Calculated properties

Task: estimate the HSE06 hybrid DFT result for titanium at an interstitial site (Ti_i) in GaN (charge +3, spin 1/2, about Cs symmetry, nucleus: Ga with 4 N at 1.91 to 2.01 Å, 2.81 Å from the atom with the most spin).
Answer: ⁶⁹Ga nuclear quadrupole coupling eQV_zz/h 25.1 MHz, asymmetry parameter of the electric-field-gradient (EFG) tensor 0.79, site spin magnetisation (Voronoi-cell integration) 0.006 electrons, l = 0 projected spin population in the atom's PAW sphere 0.002 electrons, atomic p spin population ρ_p (PAW sphere) -0.003 electrons and N_d↑ − N_d↓ in the atom's PAW sphere 0.005 electrons